{"compound": "Rb3LuP2S8", "space_group": "P2_1", "method": "r2SCAN+rVV10", "energy above hull [meV/atom]": 0.0, "cohesive energy [eV/atom]": 4.01, "density [g/cm³]": 3.44}
{"compound": "K3TbSi2O7", "space_group": "P6_3/mcm", "method": "r²SCAN", "hole mass (in the ab plane) [m_e]": 1.6, "hole mass (along c) [m_e]": 11}
{"compound": "Sr5Au2Zn intermetallic", "space_group": "I4/mcm", "method": "r²SCAN", "site moments (Zn) [μB]": 0.21}
{"compound": "Ti8Pt3Ag intermetallic", "space_group": "P4/mmm", "method": "r²SCAN", "plasma frequency [eV]": 4.12, "rms Fermi velocity [×10⁵ m/s]": 4.46, "resistivity times mean free path [×10⁻¹⁶ Ω m²]": 13.5, "lowest plasma frequency [eV]": 2.20, "highest plasma frequency [eV]": 4.80, "resistivity times mean free path along best axis [×10⁻¹⁶ Ω m²]": 10.0}